Calculated properties

ZrSi2 (Cmcm, No. 63), phosphorus diffusing interstitially, kick-out configuration with P in place of Si at the energy minimum, taken at the highest saddle for 3D migration, with 2 Si and 3 Zr around P | r2SCAN | P Bader charge -1.83 e | volume of the P atom's Bader basin 17.8 Å3
4H-SiC, defect pair of phosphorus incorporated on the carbon sublattice and vanadium incorporated on the silicon sublattice, 4H polytype, charge +2, on the C site with 4 Si at 1.89 Å and the Si site with 4 C at 1.88 to 1.89 Å, atom: P with 3 Si at 2.18 Å and 1 V at 2.34 Å, part of the defect | r2SCAN | P Bader charge q (ground state) -1.69 e
zinc-blende GaP (F-43m, No. 216), gallium–phosphorus divacancy, in the q = 0 charge state | r2SCAN | avg. Bader charge (3 P sites, 2.7 Å from defect center) -0.68 e | avg. Bader charge (3 Ga sites, 3.4 Å from defect center) 0.74 e | avg. Bader charge (6 Ga sites, 4.0 Å from defect center) 0.78 e | avg. Bader charge (3 Ga sites, 4.7 Å from defect center) 0.78 e | avg. Bader charge (2 P sites, 4.9 Å from defect center) -0.80 e
diamond-cubic Ge (Fd-3m, No. 227), defect pair of a substitutional bismuth impurity and a substitutional phosphorus impurity, at the measured lattice, charge 0, atom: P with 3 Ge at 2.36 Å, part of the defect | r2SCAN | P Bader charge q (ground state) -0.61 e
AlCo (Pm-3m, No. 221), V_Al–P complex, P adjacent to 8 Co and 6 Al | r2SCAN (remark: run without spin, though r2SCAN would give the crystal moments) | P Bader charge -0.58 e | volume of the P atom's Bader basin 13.2 Å3
AlMo3 (Pm-3n, No. 223), phosphorus diffusing interstitially, highest-energy transition state of 3D migration, P with 6 Mo and 1 Al neighbors, host Mo off-site | r2SCAN | P Bader charge -1.30 e | volume of the P atom's Bader basin 15.2 Å3
P_i in amorphous Ta40W35Si25, atom relaxed after insertion at the largest voids, unweighted mean over sites | r2SCAN (remark: a learned potential made the glass) | Bader partial charge of phosphorus at the transition state of the lowest-activation-energy hop -1.42 e | V_Bader(P) at the lowest-barrier saddle point 17.0 Å3 | P magmom at the transition state of the easiest hop 0 μB | minimum P–neighbour separation at the saddle point of the most facile hop 2.33 Å